Relaxed structures from a DFT study of the etch step (*O)3Zr(OH) + HF(g) → (*O)3ZrF + H2O(g) (HF replacing OH; Zr in place of the reacting Si atom) on α-cristobalite SiO2(101) with 4.9 single silanols per nm²

They can include metastable forms, forms that only their symmetry keeps from distorting, and reference structures, such as a clean host or a free molecule. Many lattices were held, and may come from another functional. Learned potentials proposed many of the starting structures, and made any amorphous part.

A slab (1 F, 17 H, 64 O, 31 Si and 1 Zr atoms), relaxed in r2SCAN+rVV10 with the first 40 atoms held:
114
Lattice="12.8567 0 0 -2.0524 12.6918 0 0 0 25" pbc="T T F"
H 7.08 2.814 6
H 3.353 5.987 6
H -0.375 9.16 6
H 8.755 12.333 6
H 1.73 0.184 6.474
H 10.859 3.357 6.474
H 7.132 6.53 6.474
H 3.405 9.703 6.474
O 5.86 1.102 7.332
O 2.133 4.275 7.332
O 11.262 7.448 7.332
O 7.535 10.621 7.332
Si 6.589 2.542 7.355
Si 2.862 5.715 7.355
Si -0.866 8.888 7.355
Si 8.264 12.061 7.355
Si 2.254 0.295 7.843
O 9.267 0.518 7.774
Si 11.383 3.467 7.843
O 5.539 3.691 7.774
Si 7.656 6.64 7.843
O 1.812 6.864 7.774
Si 3.929 9.813 7.843
O 10.941 10.037 7.774
O 0 2.816 7.898
O 9.129 5.989 7.898
O 5.402 9.162 7.898
O 1.675 12.335 7.898
Si 5.232 0.017 8.345
O 2.383 1.84 8.29
Si 1.505 3.19 8.345
O 11.512 5.013 8.29
Si 10.634 6.363 8.345
O 7.785 8.186 8.29
Si 6.907 9.536 8.345
O 4.058 11.358 8.29
O 7.806 2.577 8.414
O 4.078 5.75 8.414
O 0.351 8.923 8.414
O 9.481 12.096 8.414
Si 10.774 11.238 8.849
Si 9.106 1.718 8.86
O 10.408 2.675 8.864
Si 5.378 4.892 8.856
O 6.681 5.847 8.865
Si 1.653 8.068 8.857
O 2.959 9.02 8.866
O -0.774 12.187 8.865
O 1.542 3.877 9.804
O 10.66 7.022 9.817
O 6.942 10.142 9.834
O 5.231 0.611 9.85
O 10.51 10.667 10.335
O 8.93 1.159 10.37
O 5.191 4.314 10.356
O 1.47 7.531 10.372
Si 4.403 0.41 11.223
O 0.166 2.186 11.218
O 9.111 5.433 11.213
Si 9.962 6.81 11.249
O 5.585 8.318 11.209
Si 6.232 9.804 11.233
O 1.563 11.684 11.184
Si 0.883 3.636 11.251
O 3.377 1.65 11.413
O 5.095 10.904 11.548
O -0.167 4.819 11.576
O 8.978 8.049 11.573
Si 9.489 1.441 11.876
Si 5.656 4.432 11.904
Si 1.907 7.751 11.919
Si 11.008 10.866 11.861
O -0.423 10.137 12.041
O 10.955 0.804 12.07
O 7.157 3.877 12.123
O 9.618 3.029 12.156
O 3.386 7.162 12.184
O -1.616 12.425 12.216
Si 12.501 1.138 12.346
Si 8.69 4.338 12.337
O 1.989 9.316 12.335
O 2.042 3.697 12.386
O 5.69 5.97 12.394
O 11.11 6.783 12.389
Si 4.957 7.402 12.402
O 7.345 9.956 12.409
Si 1.077 10.655 12.35
O 5.417 0.454 12.488
Si 3.278 2.684 12.667
Si -0.414 5.93 12.734
Si 8.7 9.129 12.749
O 4.636 3.554 12.802
O 0.848 6.938 12.836
O 8.501 0.72 12.928
O 9.93 10.17 12.852
Zr 4.954 12.155 13.01
O 1.181 11.478 13.74
O -0.127 1.802 13.814
O 8.91 4.999 13.812
O 5.239 8.161 13.829
O 2.889 1.865 14.02
H 3.157 0.933 14.067
H 0.791 1.773 14.134
O -0.768 5.194 14.143
H 6.158 8.101 14.14
O 8.35 8.362 14.145
H 9.815 4.947 14.153
H -0.362 4.335 14.315
H 8.775 7.513 14.315
H 4.883 9.996 14.478
O 4.686 10.947 14.598
H 1.575 11.103 14.558
H 3.443 10.882 15.425
F 2.559 10.817 15.849
